compound  symmetry  case  functional  harmonic vibrational frequency [cm⁻¹]
indium gallium zinc oxide  P2/m  nearest-neighbor H_i–Zn_Ga pair, Ga and Zn ordered in rows, charge 0, Cs symmetry, local vibrational mode: the 3rd highest of 3, a bend or wag of H across its bond to O  RPBE at r²SCAN's lattice  811